- ZrMo2O8 in P4/nnc: r2SCAN shear modulus G 38 GPa, Young's modulus E 92 GPa
- GdGe28LiSe24Te6 in Pm, no. 6: r2SCAN calculated density 5.43 g/cm³, energy above the convex hull of competing phases 79 meV atom⁻¹, cohesive energy Ec 3.38 eV per atom
- Pr3Ru4Ge13 in Pm-3n: r2SCAN ΔHf -0.41 eV per atom
- CaAl4O7 (CA2) in C2/c, no. 15: r2SCAN calculated density 2.90 g/cm³, energy above the convex hull of competing phases 3 meV atom⁻¹, cohesive energy Ec 6.34 eV per atom [experiment: density 2.86 g/cm³ (monoclinic)]
- AlCsNi12O18Ti2 in C2/m, no. 12: r2SCAN+U average volume per atom 11.3 Å³/atom
- Br2Po2Sr3 in R-3m, no. 166: HSE06 calculated direct band gap 2.92 eV
- W5Si3 (pentatungsten trisilicide) in P4/nmm, no. 129: r2SCAN ΔHf -0.17 eV per atom [experiment: W5Si3 (I4/mcm): formation enthalpy -170 kJ/mol]
- Be2C in Fm-3m: derived from a search for surface states (r2SCAN) fraction of the bulk semilocal band gap retained at the surface 100 %
- Ba3CaAl8O16 in P-31m: r2SCAN average volume per atom 13.6 Å³/atom
- Cs2SiSb2 in Pccn: r2SCAN+rVV10 average volume per atom 41.2 Å³/atom
- AlTaO4 (aluminium tantalate) in C2/m, no. 12: r2SCAN average surface energy of the equilibrium crystal shape 1.01 J/m^2, largest {hkl} Wulff area fraction 33 %, degree of flatness of the equilibrium particle shape 1.09, elongation of the equilibrium crystal habit 1.04, degree of sphericity of the equilibrium crystal habit 0.85, formation energy of a 5 nm nanoparticle -3.097 eV per atom
- GaHoOP in P63/mmc, no. 194: HSE06 (remark: 4f levels left out) calculated electronic band gap 2.07 eV
- K15In7Ir8O30 in C2/m: HSE06 calculated electronic band gap 2.84 eV
- NaPZn in P63/mmc, no. 194, (0001)-oriented surface: r2SCAN ionisation energy 2.07 eV
- Mo2SiTeSe3S2 in P21/c: r2SCAN ΔHf -0.64 eV per atom
- BaO4Sr in C2/m, no. 12: the study of doping limits (r2SCAN, against HSE06's band edges) p-type doping limit above the VBM -0.16 eV, n-type Fermi-level limit below EC 2.11 eV
- NaPd7 in P63/mmc, no. 194: r2SCAN average volume per atom 15.2 Å³/atom
- AgLaPd5S8Th in Pmm2, no. 25: PBEsol calculated electronic band gap 0.00 eV
- InNO4 in P-1, no. 2: rev-vdW-DF2 ΔHf -0.85 eV per atom
- Co4KP3 in P4/mmm, no. 123: r2SCAN ΔHf -0.49 eV per atom
- RuSb2Ti5 in I4/mcm, no. 140: r2SCAN average volume per atom 18.0 Å³/atom
- CoNiTe2 in P-3m1, no. 164, (01-11)-oriented surface: r2SCAN surface energy σ 0.25 J/m^2
- CuNSr in Pnma, no. 62: r2SCAN magnetic moment 0.00 Bohr magnetons per atom
- F2Ga6O10Sn in C2/m, no. 12: rev-vdW-DF2 magnetic moment 0.00 Bohr magnetons per atom